Computed values

formula	symmetry	method	remark	result
UCuGa	P-62m, hexagonal	SevenNet-l3i5 (machine-learned potential)	doubtful: it relaxed to a cell whose proportions differ from the given one's by over 8%	lowest Γ-point phonon frequency excluding acoustic modes (imaginary reported as negative) -79.72 cm^-1
TiVPb2S8	P-3m1, trigonal	rVV10	-	lowest Γ-point phonon frequency excluding acoustic modes (imaginary reported as negative) -151.3 cm^-1
NiCdF6	R-3, rhombohedral	PET-OMat-S (machine-learned potential)	-	lowest Γ-point phonon frequency excluding acoustic modes (imaginary reported as negative) 99.51 cm^-1
MgZnSe2	P-6m2, hexagonal	PBEsol	-	lowest Γ-point phonon frequency excluding acoustic modes (imaginary reported as negative) -101.7 cm^-1
FeCuSb2O6	R3, rhombohedral	PET-OMat-S (machine-learned potential)	-	lowest Γ-point phonon frequency excluding acoustic modes (imaginary reported as negative) 127.2 cm^-1
Ti4CoAu	P4/mmm, tetragonal	MACE-MPA-0 (machine-learned potential)	-	lowest Γ-point phonon frequency excluding acoustic modes (imaginary reported as negative) 78.51 cm^-1
BiScCl6	R-3, rhombohedral	PBEsol	-	lowest Γ-point phonon frequency excluding acoustic modes (imaginary reported as negative) 61.60 cm^-1
CaPbSeO6	P312, trigonal	PBEsol	-	lowest Γ-point phonon frequency excluding acoustic modes (imaginary reported as negative) 73.43 cm^-1; average high-frequency dielectric constant 4.344; polarization-averaged long-wavelength refractive index 2.084
YAlCu2O2Se2	P4mm	MACE-MPA-0 (machine-learned potential)	-	lowest Γ-point phonon frequency excluding acoustic modes (imaginary reported as negative) -31.53 cm^-1
C6H4ClBi3	P-1, triclinic	PET-MAD-S 1.6+D3(BJ) (machine-learned potential)	-	lowest Γ-point phonon frequency excluding acoustic modes (imaginary reported as negative) 21.52 cm^-1
RuPtPdSi3	P4mm	MACE-MPA-0 (machine-learned potential)	doubtful: it relaxed to a cell whose proportions differ from the given one's by over 8%	lowest Γ-point phonon frequency excluding acoustic modes (imaginary reported as negative) -91.41 cm^-1
LiGaSTe	Cc	PET-MAD-S 1.6 (machine-learned potential)	-	lowest Γ-point phonon frequency excluding acoustic modes (imaginary reported as negative) 68.15 cm^-1
Tl2Cu3Se4	Fmmm, orthorhombic	MACE-MPA-0 (machine-learned potential)	doubtful: it relaxed to a cell whose proportions differ from the given one's by over 8%	lowest Γ-point phonon frequency excluding acoustic modes (imaginary reported as negative) 16.12 cm^-1
Co3Ag7	C2/m, monoclinic	EAM (force field)	-	lowest Γ-point phonon frequency excluding acoustic modes (imaginary reported as negative) 61.35 cm^-1
L12 TiAl3	Pm-3m	EAM (force field)	-	lowest Γ-point phonon frequency excluding acoustic modes (imaginary reported as negative) 230.9 cm^-1
Ca2HgO3	P-3m1, trigonal	r²SCAN	-	lowest Γ-point phonon frequency excluding acoustic modes (imaginary reported as negative) 77.95 cm^-1
Sc4PTeSeS	P2/m	PET-OMAD-S (machine-learned potential)	-	lowest Γ-point phonon frequency excluding acoustic modes (imaginary reported as negative) 95.75 cm^-1
NiFe2TiO6	R3	rigid-ion Morse (force field)	-	lowest Γ-point phonon frequency excluding acoustic modes (imaginary reported as negative) 194.3 cm^-1
Ta8Ru3Mg	P4/mmm, tetragonal	MACE-MPA-0 (machine-learned potential)	-	lowest Γ-point phonon frequency excluding acoustic modes (imaginary reported as negative) 38.91 cm^-1
C4H6S	C2/c, monoclinic	rVV10	-	lowest Γ-point phonon frequency excluding acoustic modes (imaginary reported as negative) 12.46 cm^-1
MoNi3	P63/mmc, hexagonal	PBEsol	-	lowest Γ-point phonon frequency excluding acoustic modes (imaginary reported as negative) 130.7 cm^-1
Sr2LuFeO6	Fm-3m, cubic	PBEsol	-	lowest Γ-point phonon frequency excluding acoustic modes (imaginary reported as negative) -122.2 cm^-1
Zn2TaN3	C2/m, monoclinic	PBEsol	-	lowest Γ-point phonon frequency excluding acoustic modes (imaginary reported as negative) -69.76 cm^-1
Ga3NBi2	P4/mmm, tetragonal	PBEsol	-	lowest Γ-point phonon frequency excluding acoustic modes (imaginary reported as negative) -278.8 cm^-1